DFT results

Calculations on a Zn atom (bonded to 4 O; 2.91 Å from the defect) at interstitial H (charge +1; as a hydroxyl; nearest metals Zn at 2.2 Å, Zn at 2.4 Å, Zn at 2.4 Å, Zn at 2.7 Å and In at 2.7 Å) in indium zinc oxide (amorphous, 1 In per 5 Zn) with HSE06 on r2SCAN geometries (remark: such values missed their lab check; a learned potential made the glass; includes a lasting rearrangement of the glass) yield an electric quadrupole interaction constant C_Q(⁶⁷Zn) of 18.5 MHz.
Calculations on a Zn atom (bonded to 4 O at 1.95 to 2.00 Å) (the lower in coupling of 2 such) in indium zinc oxide (amorphous, 1 In per 3 Zn) (defect-free, quenched sample 7) with HSE06 on r2SCAN geometries (remark: such values missed their lab check; a learned potential made the glass) yield an electric quadrupole interaction constant C_Q(⁶⁷Zn) of -7.0 MHz.
With r2SCAN, we obtain for a Zn atom (bonded to 4 O; 2.83 Å from the defect) at interstitial H (charge -1; as a hydroxyl; nearest metals Zn at 2.4 Å, Zn at 2.5 Å, Zn at 2.6 Å, Zn at 2.6 Å and Zn at 2.8 Å) in gallium zinc oxide (amorphous, 1 Ga per 5 Zn) (remark: such values missed their lab check; a learned potential made the glass; it may ionize in a larger cell; metals trap two of the electrons, and in HSE06 such forms are almost never as stable as charge +1; includes a lasting rearrangement of the glass) an electric quadrupole interaction constant C_Q(⁶⁷Zn) of -27.0 MHz and a ηQ of 0.44.
Calculations on a Zn atom (bonded to 4 O at 1.95 to 2.05 Å) (the higher in coupling of 2 such) in gallium zinc oxide (amorphous, 1 Ga per 1 Zn) (defect-free, quenched sample 5) with HSE06 on r2SCAN geometries (remark: such values missed their lab check; a learned potential made the glass) yield an electric quadrupole interaction constant C_Q(⁶⁷Zn) of 15.3 MHz.
Calculations on a Zn atom (bonded to 4 O; to 5 O without the defect; 3.10 Å from the defect) at interstitial H (charge -1; as a hydroxyl; nearest metals Zn at 2.3 Å, In at 2.5 Å, Zn at 2.5 Å, Zn at 2.7 Å and In at 3.0 Å) in amorphous In-Zn oxide (In:Zn = 1:1) with r2SCAN (remark: such values missed their lab check; a learned potential made the glass; it may ionize in a larger cell; metals trap two of the electrons, and in HSE06 such forms are almost never as stable as charge +1; includes a lasting rearrangement of the glass) yield an electric quadrupole interaction constant C_Q(⁶⁷Zn) of 28.4 MHz and a ηQ of 0.22.
Calculations on a Zn atom (with a share of the trapped electrons; neighbours O at 1.95, 1.96 and 2.04 Å; nearest metal Ga at 2.33 Å; 3.9 Å from the defect) at interstitial H (charge -1; as a hydroxyl; nearest metals Zn at 2.3 Å, Ga at 2.4 Å, Zn at 2.9 Å, Ga at 2.9 Å and Ga at 3.1 Å) in gallium zinc oxide (amorphous, 2 Ga per 1 Zn) with HSE06 on r2SCAN geometries (remark: such values missed their lab check; a learned potential made the glass; metals trap two of the electrons; includes a lasting rearrangement of the glass) yield an electric quadrupole interaction constant C_Q(⁶⁷Zn) of 21.7 MHz and a ηQ of 0.19.
With HSE06 on r2SCAN geometries, we obtain for a Zn atom (bonded to 4 O; 3.60 Å from the defect) at an O vacancy (charge +2; the missing O was bonded to 2 Ga and 1 Zn; nearest metals Zn at 2.8 Å, Ga at 2.9 Å, Ga at 3.0 Å, Zn at 3.0 Å and Ga at 3.3 Å) in gallium zinc oxide (amorphous, 1 Ga per 2 Zn) (remark: such values missed their lab check; a learned potential made the glass; includes a lasting rearrangement of the glass; the sign means little, as η is near 1) an electric quadrupole interaction constant C_Q(⁶⁷Zn) of -21.0 MHz.
With HSE06 on r2SCAN geometries, we obtain for a Zn atom (bonded to 4 O at 1.96 to 2.11 Å) in amorphous In-Zn oxide (In:Zn = 1:2) (defect-free, quenched sample 5) (remark: such values missed their lab check; a learned potential made the glass; the sign means little, as η is near 1) an electric quadrupole interaction constant C_Q(⁶⁷Zn) of 23.0 MHz.